DFT results

HSE06 predicts that AlTiCN (R3m, no. 160) (on the lattice of AlZrCN) has a calculated energy gap of 0.98 eV. WC predicts that RbScS2 (R-3m, no. 166) has a calculated energy gap of 1.63 eV. PBEsol gives Cr3Ga (Pm-3n, no. 223) a density of electronic states g(E) within roughly 0.2 eV on either side of the Fermi level of 0.678 states/eV per atom, an arithmetic mean of the Voigt and Reuss shear moduli of 130.9 GPa, a polycrystalline Young's modulus (Hill) of 332.5 GPa, a second-order elastic constant C11 of 452.4 GPa, a second-order elastic constant C12 of 134.9 GPa and a second-order elastic constant C44 of 115.1 GPa. As measured, unstrained NiAs (niccolite, P63/mmc) has a = 3.618, c = 5.034 Å (298 K, X-ray diffraction). As measured, unstrained NiAs (nickeline, P63/mmc) has a density of 7.784 g/cm³. PBEsol gives niccolite (nickel arsenide) (-2% biaxial strain in the (0001) plane) a unit cell dimension a of 3.528 Å, a cell length c of 5.041 Å, a ρ of 8.165 g cm⁻³, a mean NN distance of 2.395 Å, a minimum distance from Ni to its nearest neighbors of 2.395 Å and a first-shell Ni bond distance (max.) of 2.521 Å. WC predicts that Al2PSb (P-4m2) (+1.5% uniaxial strain along [001]) has a me* of 0.26 m_e. RPBE gives InAlPAs (Pmm2) (-1% biaxial strain in the (001) plane) a me* of 0.09 m_e. LDA gives AlBPSb (P3m1, no. 156) (+2.4% uniaxial strain along [0001]) a calculated minimum direct energy gap of 1.246 eV. WC gives Ti2AlC MAX phase (P63/mmc, no. 194) a density of electronic states g(E) within roughly 0.2 eV on either side of the Fermi level of 0.343 states/eV per atom. PBE predicts that zinc germanium nitride (R-3m, no. 166) (+2.4% biaxial strain in the (0001) plane, other dimensions held) has a me* of 0.51 m_e. PBEsol gives SrCdSi (P-6m2, no. 187) (remark: without LO-TO splitting) a top zone-centre optical mode of 279 cm-1. PBEsol gives Ru2Ge3 (I4/mmm) an ab-plane ρ × λ of 10.32 10⁻¹⁶ Ω m² and a ρλ product along [001] of 15.28 10⁻¹⁶ Ω m². PET-OMat-S (machine-learned potential) gives NbTiMo2 (Cmmm, no. 65) an arithmetic mean of the Voigt and Reuss shear moduli of 41.33 GPa, a polycrystalline Young's modulus (Hill) of 115.5 GPa, a Hill-averaged Poisson ratio of 0.397, an isotropic aggregate VP of 5.376 km s⁻¹, a polycrystalline shear wave velocity of 2.219 km s⁻¹ and a Debye temperature ΘD from the average sound velocity of 293.9 K.